| compound | system | functional | remark | result |
|---|---|---|---|---|
| Cl substituting for Ni at the coincidence interface of Si-terminated NiSi2(111) with Si-terminated 3C-SiC(111) | substitution at the most open Ni site, coverage one solute per 1.13 nm², 9 and 13 surface cells matched, relative rotation 13.9°, SiC strained 2.9% and 2.9% | r²SCAN | not checked against measurements; an idealized interface, with no sites tried inside the SiC; the solute relaxes over 1 Å off that site | E_seg relative to a substitutional site in bulk NiSi2 (negative if bound) -2.00 eV |
| Si-site Cl at the coincidence heterointerface of NiSi2(111) (Si termination) with TaN(0001) (WC prototype, Ta termination) | 1 solute per 0.88 nm², 7:12 surface unit cell match, twist angle 10.9°, TaN strain -1% and -1% | RPBE | not checked against measurements; an idealized interface, with no sites tried inside the TaN | impurity segregation energy at the most favourable site with respect to a substitutional lattice site in bulk NiSi2 (negative = exothermic) -0.91 eV |
| Mn_Si at the coincidence-site-lattice interface between Si-terminated NiSi2(111) and O-terminated α-quartz SiO2(0001) | most compressed Si site, solute density 1/0.88 nm⁻², coincidence cell 7:4, twist 19.1°, ε(SiO2) = 2.4%, 2.4% | r²SCAN | not checked against measurements; an idealized interface, with no sites tried inside the SiO2; the partner has distorted | E_seg relative to a substitutional site in bulk NiSi2 (negative if bound) 1.56 eV |
| NiSi2 (fluorite, C1), Σ11 (113)[1-10] symmetric tilt GB, Ti on Si site | Si substitutional site, 3.1 Å off the boundary plane, 1 solute/0.72 nm² | r²SCAN | not checked against measurements | E_seg relative to a substitutional site in bulk NiSi2 (negative if bound) 0.56 eV |